Simulation summary

AuAg intermetallic [R-3m] | GGA-PBEsol | resistivity from phonons at 300 K (in the basal plane): 2.239 μΩ cm | resistivity from phonons at 300 K (along c): 2.353 μΩ cm | electron-phonon coupling constant λ: 0.154 | electrons' mean free path at 300 K: 39.25 nm
Al2GaBAs4 [P3m1], on the lattice of GaAl2BP4 | r²SCAN50 | calculated band gap: 3.27 eV
barium cadmium silver germanide (BaCd2AgGe) [I4mm] | PET-MAD-S 1.6 (machine-learned potential) | lowest optical phonon at the zone centre (negative if imaginary): 68.66 cm⁻¹
MnAl (manganese aluminum) [Pm-3m], -0.8% biaxial strain in the (110) plane | HSE06 hybrid DFT | calculated band gap: 0.00 eV
AuGeAs [R3m] | HSE06 hybrid DFT (remark: doubtful: it includes the strain energy of another functional's geometry) | formation energy: -0.06 eV per atom
V2WMo2 intermetallic [R-3m] | HSE06 hybrid DFT | density of states within about 0.2 eV of the Fermi level: 0.456 states/eV per atom
zinc cadmium telluride (ZnCdTe2) [Cm] | PET-MAD-S 1.6+D3(BJ) (machine-learned potential) | formation energy: -0.55 eV per atom
Ba5SSe4 [Immm] | rev-vdW-DF2 (remark: doubtful: it includes the strain energy of another functional's geometry) | formation energy: -2.13 eV per atom